First-principles data

alpha-AlAsO$_{4}$ was studied in PBE+D3(BJ) (remark: doubtful), where its hole mass (harmonic mean over directions) equals 3.844 m_e. rhombohedral NaInF$_{4}$ in R-3m was studied in DFT-PBEsol (remark: doubtful), where its hole mass (harmonic mean over directions) equals 5.448 m_e. Within DFT-PBEsol, tetragonal LiBeBi in P4/nmm is found to have a hole mass (harmonic mean over directions) of 0.157 m_e. Within DFT-r2SCAN, KAgO in I4/mmm (+4.5% shear strain between [110] and [001]) (remark: doubtful) is found to have a hole mass (harmonic mean over directions) of 3.257 m_e. chalcopyrite MgSiN2 in I-42d (+1% uniaxial strain along [001]) was studied in revPBE (remark: doubtful: the differences between the cells may be largely numerical noise or rounding), where its hole mass (harmonic mean over directions) equals 1.462 m_e. Within SCAN, monoclinic InAlN$_{2}$O$_{8}$ in C2 is found to have a hole mass (harmonic mean over directions) of 3.443 m_e. orthorhombic KLaHf$_{2}$O$_{6}$ in Amm2 was studied in rVV10+U, where its hole mass (harmonic mean over directions) equals 1.405 m_e. Within GFN1-xTB (tight binding), WMoSe4 in P-6m2 (+1.2% biaxial strain in the (0001) plane) is found to have a hole mass (harmonic mean over directions) of 0.625 m_e, an energy relative to the unstrained cell of 3.019 meV/atom and a mean in-plane stress, positive in tension of 2.031 GPa. Within DFT-PBEsol, tetragonal ZrTiCo$_{2}$Bi$_{2}$ in P-4m2 is found to have a hole mass (harmonic mean over directions) of 1.149 m_e, a shear modulus (Hill average) of 62.25 GPa, a Young's modulus (Hill average) of 161.9 GPa, an elastic constant C11 of 218.4 GPa and an elastic constant C12 of 111.9 GPa. Within DFT (LDA), alpha-PbO in P4/nmm (remark: doubtful) is found to have a hole mass (harmonic mean over directions) of 0.417 m_e. Within WC, cubic Cs$_{2}$YAgF$_{6}$ in Fm-3m (ε$_{biax}$ = +4.5% in the (110) plane, all other strains zero) (remark: doubtful) is found to have a hole mass (harmonic mean over directions) of 2.304 m_e. Within LAK, monoclinic ScAlO$_{3}$ in Cm (ε_[100] = -0.8%, uniaxial) (remark: doubtful) is found to have a hole mass (harmonic mean over directions) of 1.670 m_e.